[MVS] CsUTiTe5 (No. 51): N(E) within ~0.4 eV of EF = 0.413 states/eV per atom, spin polarization around the Fermi energy = 27.88 %, maximum spin magnetic moment on a single atom = 2.485 Bohr magnetons
[DFT (r2SCAN)] HgGeTe (No. 156): N(E) within ~0.4 eV of EF = 0.231 states/eV per atom
[vdW-DF3-opt2] ordered Ta0.5Nb0.5W3 (No. 65), C_i×, 32 atoms/cell: N(E) within ~0.4 eV of EF = 0.436 states/eV per atom
[BEEF-vdW] IrCo6 (No. 187), Pd_Co (site 4 of 7), doped with 2.08% palladium: N(E) within ~0.4 eV of EF = 1.038 states/eV per atom, spin polarization around the Fermi energy = -40.60 %, total spin magnetic moment of the cell = 79.73 Bohr magnetons, maximum spin magnetic moment on a single atom = 1.735 Bohr magnetons